First-principles data

| Compound | Space group | System | Theory | Remark | Diffusion activation energy at constant vacancy concentration [eV] |
|---|---|---|---|---|---|
| cubic CoSi2 | Fm-3m | W diffusing by the vacancy mechanism, on Co's site, paired with a vacancy of Co | optB86b-vdW on r2SCAN geometries | the same calculation in r2SCAN missed its lab check; an upper bound; a lower path may be missing | 1.49 |
| cubic AlNi | Pm-3m | Mo diffusing by the vacancy mechanism, on Al's site, paired with a vacancy of Al | PBEsol on r2SCAN geometries | the same calculation in r2SCAN missed its lab check | 1.99 |
| cubic Al3Sc | Pm-3m | Ir diffusing by the vacancy mechanism, on Al's site, paired with a vacancy of Al | r2SCAN | this method missed its lab check | 1.99 |
| tetragonal N3Nb4 | I4/mmm | Al diffusing by the vacancy mechanism, on Nb's site, paired with a vacancy of Nb | r2SCAN | this method missed its lab check | 3.34 |